DFT results

According to ωB97M-V/SMD//B3LYP-D4 with no outer waters, [Bi(SO₄)(H₂O)₆]⁺(aq) (capped trigonal prismatic, singlet, ligand bound by 1 sulfuryl O; ligand, in any protonation state: sulfate) has a Wiberg bond order from Bi to the ligand's sulfuryl O of 0.40, a smallest Bi–O(water) Wiberg bond index (WBI) of 0.18 and a largest Bi–water Wiberg bond order of 0.30.